At the ωB97M-V//r2SCAN+rVV10 level, the ligand transfer F* + BCl3 → Cl* + BFCl2, which hands Cl to a top Mg atom (originally bonded to 5 F) on MgF2(110) (1.58 nm² cell) (remark: not checked against measurements; the ligand ends on another atom) shows a ΔE_rxn from the most strongly bound state found to the separated products of 0.95 eV. At the DFT (r2SCAN) level, the complex formed by a Ge dopant on an Al site and a N interstitial in w-AlN (charge -2, Cs symmetry, local vibrational mode: the highest of 2, mostly of atoms other than the defect's N) shows a normalised kinetic energy distribution (KED) weight in the mode for a neighbouring N atom 2.38 Å away from the defect's N of 0.72, a squared amplitude of the normalized mass-weighted eigenvector on an Al atom close to the defect of 0.11 and a mode kinetic energy fraction on the defect N of 0.09. According to hybrid DFT (HSE06), H interstitial in amorphous In-Sn-O (In:Sn = 5:1) (155-atom sample no. 2, Fermi level at the conduction band minimum, against ½H2) (remark: a learned potential made the glass; not checked against measurements; includes a lasting rearrangement of the glass) has a formation energy of a hydroxyl with two nearby trapped electrons at the most stable site in charge state -1 of 0.24 eV. According to r2SCAN+rVV10, the band of the O-H stretch of hydrogen-bonded OH bonded to Si (2 modes per cell) at the reacting site after the step Hf-O-H* + SiH(NMe2)3 → Hf-O-SiH(NMe2)2* + HNMe2 (earlier: HfCl4 binds at O-H and loses Cl as HCl, then H2O replaces the grafted group's Cl with OH, releasing HCl (three times)) on α-cristobalite SiO2(101) with 4.9 single silanols per nm² (1.6 nm² cell) (remark: such values missed their lab check in r2SCAN+rVV10; the product may have lower forms; rough for a hydrogen-bonded group) has an anharmonic frequency (Morse estimate) of 2898 1/cm. According to HSE06 on r2SCAN geometries, an H atom (neighbours In at 1.96 Å (which has 5 O), In at 2.01 Å (5 O); nearest O at 2.71 and 2.88 Å) at an O vacancy holding one H (charge +1; as H on metal; the missing O was bonded to 3 In; nearest metals In at 2.1 Å, In at 2.3 Å, In at 2.5 Å, Zn at 3.4 Å and In at 3.5 Å) in amorphous multicomponent oxide with In, Ga and Zn cations in a mole ratio of 5:1:6 (remark: such values missed their lab check, which had only other elements; a learned potential made the glass) has a quadrupolar coupling C_Q(²H) of 0.046 MHz and a η (EFG) of 0.28. At the LAK on r2SCAN geometries level, an In atom (bonded to 5 O; 2.64 Å from the defect) at interstitial H (charge +1; as a hydroxyl; nearest metals In at 2.6 Å, In at 2.6 Å, In at 2.7 Å, Zn at 2.8 Å and Zn at 2.9 Å) in amorphous In-Zn oxide (In:Zn = 2:1) (remark: such values missed their lab check, which had only other elements; a learned potential made the glass) shows an indium-115 quadrupolar coupling C_Q of -338 MHz. According to HSE06 on r2SCAN+rVV10 geometries, nitrogen- and fluorine-codoped monoclinic ZrO2, space group P21/c, with N on 1.56% and F on 1.56% of anion sites (stress-free, Zr32O62NF cell) (remark: not checked against measurements) has a computed E_g (counting any defect levels) of 4.90 eV. At the transition-state theory on ωB97M-V//r2SCAN+rVV10 level, the reaction O-H* + O-Ti(OH)3* → (O)2Ti(OH)2* + H2O (condensation; following O-H* + TiCl4 → O-TiCl3* + HCl and then O-TiCl3* + H2O → O-TiCl2(OH)* + HCl and then O-TiCl2(OH)* + H2O → O-TiCl(OH)2* + HCl and then O-TiCl(OH)2* + H2O → O-Ti(OH)3* + HCl; the grafted Ti is bonded to two O of the surface) on hydroxylated anatase TiO2(001) surface with a terminal OH density of 4.7 nm⁻² (1.28 nm² cell) (remark: not checked against measurements; the products lie above the transition state) shows a log10 k (k in s⁻¹) at 100 °C of 6.3, a log10 k (k in s⁻¹) at 200 °C of 7.6, a log10 k (k in s⁻¹) at 300 °C of 8.4 and a log10 k (k in s⁻¹) at 400 °C of 9.0. According to r2SCAN+rVV10//rev-vdW-DF2, the reaction NiCp2* → Ni(cyclo[CCHCHCHCH])(Cp)* + H* on Ni/Si-terminated NiSi(111) precovered with 5.2 CH3 per nm² (1.54 nm² cell) (remark: the same calculation in rev-vdW-DF2 missed its lab check on clean surfaces' barriers; the barrier may be too high, as the path starts above the reactants' lowest state; the layer rearranges into a higher form than its reference, and a lower one may exist) has an E_a from the adsorbed reactant of 1.42 eV, a transition-state energy referenced to the vapor-phase reactant of 1.04 eV and a transition-state destabilization relative to the clean surface, both energies referenced to the gas (positive = less stable) of 1.89 eV. According to DFT (PBEsol), the band of the umbrella of CH3 bonded to Si (3 modes per cell) at the reacting site after the step SiMe3(NMe2) → SiMe3* + NMe2* on bare β-Ga2O3(010) (1.4 nm² cell) (remark: such values missed their lab check in r2SCAN+rVV10; the product may have lower forms) has an intensity-weighted mean harmonic frequency of 1205 1/cm. According to r2SCAN+rVV10//rev-vdW-DF2, the SiH3SiH2 adsorbate on the CoSi(100) slab with mixed Co–Si termination and a pre-existing adlayer of 3.4 CO units per nm² (1.17 nm² cell) (remark: the same calculation in rev-vdW-DF2 missed its lab check on clean surfaces; the slab's lower magnetic state isn't used) has a formation energy referenced to gas-phase SiH4 and H2 of -2.90 eV and a change in adsorption energy relative to the clean surface (positive = weaker binding) of -0.10 eV. According to HSE06 on r2SCAN geometries, an In atom (with a share of the trapped electrons; neighbours O at 2.10, 2.10, 2.44 and 2.47 Å; nearest metal Ga at 2.66 Å; 1.86 Å from the defect) at an O vacancy (charge 0; the missing O was bonded to 1 In and 2 Ga; nearest metals Ga at 1.6 Å, In at 1.9 Å, Ga at 2.4 Å, Zn at 2.8 Å and In at 3.6 Å) in amorphous multicomponent oxide with In, Ga and Zn cations in a mole ratio of 1:2:1 (remark: such values missed their lab check, which had only other elements; a learned potential made the glass) has an indium-115 quadrupolar coupling C_Q of 361 MHz and a η (EFG) of 0.82. At the DFT (PBEsol) level, Ge- and Ce-codoped o-Hf0.5Zr0.5O2 (Pca2₁), Ge at 6.25% and Ce at 6.25% of the cation sublattice (stress-free, one quasi-random Hf14Zr14Ge2Ce2O64 cell, uniform polarization reversal through the tetragonal structure) (remark: not checked against measurements) shows a total energy change on polarization reversal with the dopant configuration frozen of -7.5 meV per formula unit and a P_sp (half the switching charge along c) of 42.5 μC/cm². According to DFT (r2SCAN), a Pd dopant on an In site in zinc-blende InP (net spin 2 μB at charge -1 and 1 μB at charge -2) (remark: the spin is unsure; one charge would lose its carrier to a band) has a generalized coordinate change ΔQ, charge states -1/-2 of 2.87 amu^½ Å and a largest shift in atomic position between the relaxed -1 and -2 charge states of 0.10 Å. According to r2SCAN + transition-state theory with a kT/h prefactor, a Si dangling bond with mixed back-bonding (two O, one Si) near SiO2-covered Si(110) (1.4 Å into the amorphous SiO2 from interface 1, total charge -1, reaction: Si-H → bare Si + H in a nearby bond) (remark: one path at one site in one model; the bonds that change differ from those named; more than one step, with one saddle converged; a carrier stays in the bands, so the reacting atoms have another charge; the same calculation in HSE06 missed its lab check) has a common logarithm of the forward rate coefficient in s⁻¹, with zero-point correction, at 125 °C of -22.9, a common logarithm of the forward rate coefficient in s⁻¹, with zero-point correction, at 400 °C of -8.1, a base-10 logarithm of the reverse rate constant (s⁻¹) including zero-point energy at 125 °C of 9.4 and a base-10 logarithm of the reverse rate constant (s⁻¹) including zero-point energy at 400 °C of 11.1. According to PBEsol (partly with r2SCAN force constants) + T-matrix, interstitial Na in diamond-cubic Ge (Fd-3m) (charge +1) (remark: not checked against measurements; the host's gap nearly or wholly closes in this functional) has a lowest phonon resonance frequency (sharp or broad resonance) in the scattering phase shifts of 3.3 THz.